Calculated properties

- SrCrP2O8 (C2/m, No. 12): r2SCAN+U elastic constant (C46) -8.8 GPa
- AgRh3La6 (P21/m, No. 11): DFT (r2SCAN) electrons per atom (filled shells, La 5d) 2.1, band centre from the Fermi level (filled shells, La 5d) -1.88 eV, electrons per atom (filled shells, La 4f) 0.2, band centre from the Fermi level (filled shells, La 4f) -2.15 eV, electrons per atom (filled shells, Rh 4d) 8.3, band centre from the Fermi level (filled shells, Rh 4d) -2.75 eV
- AlInZnS4 (I-4, No. 82): DFT (r2SCAN) bulk over shear modulus 1.75, longitudinal sound speed 4.76 km/s, transverse sound speed 2.71 km/s, mean sound speed 3.01 km/s, Debye temperature 318 K, minimum lattice thermal conductivity 0.71 W/(m K)
- ScYSe3 (C2, No. 5): r2SCAN+rVV10 elastic constant (C46) 4.9 GPa
- WLi2SiN4 (I-4, No. 82): DFT (r2SCAN) r2SCAN gap without the coupling 2.96 eV
- ZrYLa2P4 (P2/m, No. 10): DFT (r2SCAN) nearest neighbours (Zr–P) 2.74 Å, nearest neighbours (Y–P) 2.82 Å, nearest neighbours (La–P) 2.93 Å
- CaCoNi (Imma): DFT (r2SCAN) states at the Fermi level per eV per atom of its element (Ca 3d) 0.22, states at the Fermi level per eV per atom of its element (Ni 3d) 0.36, states at the Fermi level per eV per atom of its element (Co 3d) 0.82
- FrCa2Ta3O10 (P4/mmm): DFT (r2SCAN) field gradient Vzz (Fr) 3.65 ×10²¹ V/m², field gradient's asymmetry (Fr) 0.00, field gradient Vzz (Ca) 1.05 ×10²¹ V/m², field gradient's asymmetry (Ca) 0.00, quadrupole coupling size (Ca) 1.04 MHz, highest NQR line (Ca) 0.223 MHz
- B2 CuGd: DFT (r2SCAN) nearest neighbours (Gd–Cu) 3.02 Å
- Ru4Bi3CaO14 (C2, No. 5): DFT (r2SCAN) field gradient Vzz (Ca) -7.01 ×10²¹ V/m², field gradient's asymmetry (Ca) 0.17, quadrupole coupling size (Ca) 6.92 MHz, highest NQR line (Ca) 1.48 MHz
- Al3Mn4W (P4/mmm, No. 123): DFT (r2SCAN) absorption of a small sphere in water (400 to 700 nm) 11 μm²/μm³, absorption of a small sphere in water (700 to 1350 nm) 3.5 μm²/μm³
- PuCuTlSe2S (P21/m, No. 11): r2SCAN+rVV10 states at Fermi level with spin-orbit coupling 0.44 per eV per atom